Calculated properties

Compound & Symmetry & Case & Functional & Remark & Result & experiment \\
\hline
vacancy-compensated Mg-substituted B1-Al$_{0.75}$Sc$_{0.25}$N (dopant cation fraction 18.8%, 6.25% of N sites empty) & - & fully relaxed, single Al$_{27}$Sc$_{12}$Mg$_{9}$N$_{45}$ SQS & LDA & not checked against measurements & a lattice parameter 4.199 Å & - \\
B$_{6}$Ni$_{12}$Y & R$\bar{3}$m, no. 166 & - & r2SCAN & - & hexagonal lattice constant a 9.419 Å; c$_{hex}$ 7.313 Å & - \\
Gd,Ge-codoped polar orthorhombic (Pca2_1) ZrO$_{2}$ with Gd on 12.5% and Ge on 6.25% of the cation sites and compensating vacancies on 3.12% of the O sites & - & fully relaxed, single Zr$_{26}$Gd$_{4}$Ge$_{2}$O$_{62}$ SQS & r2SCAN & not checked against measurements; the polar phase is strongly distorted & a lattice parameter 5.284 Å; b-axis length 5.125 Å; cell parameter c 5.153 Å & - \\
fluorite-type CoSi$_{2}$ & - & - & r2SCAN & - & unit-cell parameter a 5.316 Å & a = 5.36 Å (fluorite, 298 K) \\
rutile TiO$_{2}$ with 2 Ti replaced by Ga and 1 oxygen vacancy in a supercell of 8 formula units & - & coherent epitaxial (101) film on SnO$_{2}$, most stable of the arrangements tested, P1 structure, in the ideal rutile frame & r²SCAN+rVV10 & not checked against measurements; for one orientation of the dopants & unit cell parameter a 4.711 Å; cell length b 4.748 Å; unit-cell edge length c 2.955 Å; V/f.u. 32.96 Å^3; largest cell-angle deviation Δθ$_{max}$ from 90° 3.6 ° & - \\
perovskite compound KTaO$_{3}$ & - & +1% biaxial strain in the (001) film plane, Amm2 symmetry, axes of the pseudocubic cell with a ≤ b & r²SCAN+rVV10 & not checked against measurements & unit cell parameter a 4.022 Å; cell length b 4.022 Å; unit-cell edge length c 3.966 Å; V/f.u. 64.15 Å^3; mean interoctahedral B–X–B bond angle 176.4 ° & - \\
zinc blende Al0.67Sc0.33N with P on 8.33% of the anion sites & - & fully relaxed, single Al$_{32}$Sc$_{16}$P$_{4}$N$_{44}$ SQS & r2SCAN & not checked against measurements & a lattice parameter 4.619 Å & - \\
Li-Ti co-doped wurtzite AlN with 4.17% Li and 8.33% Ti on the cation sites & - & fully relaxed, single Al$_{42}$Ti$_{4}$Li$_{2}$N$_{48}$ SQS & LDA & not checked against measurements & a lattice parameter 3.112 Å; cell parameter c 4.939 Å & - \\
Hf$_{2}$Zn & I4/mmm, no. 139 & - & PBEsol & - & unit-cell parameter a 3.196 Å; cell parameter along the c axis 11.193 Å & a = 3.25, c = 11.21 Å (MoSi2 type) \\
Zn/Hf co-doped rocksalt AlN with 8.33% Zn and 8.33% Hf on the cation sites & - & fully relaxed, single Al$_{40}$Zn$_{4}$Hf$_{4}$N$_{48}$ SQS & PBEsol & not checked against measurements & a lattice parameter 4.128 Å & - \\
polar orthorhombic (Pca21) ZrO2 with S on 6.25% of the anion sites & - & no applied stress or strain, modeled with a Zr$_{32}$O$_{60}$S$_{4}$ cell & r2SCAN & not checked against measurements & a lattice parameter 5.338 Å; b-axis length 5.155 Å; cell parameter c 5.120 Å & - \\
polar o-HfO$_{2}$ with 6.25% of the cations replaced by Ti & - & (001) film, +1% epitaxial strain, one Hf$_{30}$Ti$_{2}$O$_{64}$ SQS supercell & r²SCAN+rVV10 & not checked against measurements & a lattice parameter 5.274 Å; b-axis length 5.048 Å; cell parameter c 5.005 Å & - \\
180° wall between polar domains on the (10$\bar{1}$0) plane of wurtzite Ga$_{0.954}$B$_{0.046}$N & - & IDB* zigzag wall, one random alloy configuration, 216-site supercell & r²SCAN+rVV10 & - & lattice parameter a of a single domain 3.148 Å; single-domain lattice constant c 5.130 Å & - \\
Be-doped wurtzite Al$_{0.75}$Sc$_{0.25}$N with 18.8% cation substitution and compensating N vacancies on 6.25% of N sites & - & fully relaxed, single Al$_{27}$Sc$_{12}$Be$_{9}$N$_{45}$ SQS & r²SCAN+rVV10 & not checked against measurements & a lattice parameter 3.242 Å; cell parameter c 4.803 Å & - \\
Ca-Si co-doped wurtzite AlN with 25% Ca and 25% Si on the cation sites & - & fully relaxed, single Al$_{24}$Ca$_{12}$Si$_{12}$N$_{48}$ SQS & r²SCAN+rVV10 & not checked against measurements & a lattice parameter 3.238 Å; cell parameter c 5.075 Å & - \\
In-Y co-doped wurtzite AlN with 16.7% In and 16.7% Y on the cation sites & - & fully relaxed, single Al$_{32}$In$_{8}$Y$_{8}$N$_{48}$ SQS & r2SCAN & not checked against measurements & a lattice parameter 3.295 Å; cell parameter c 5.217 Å & - \\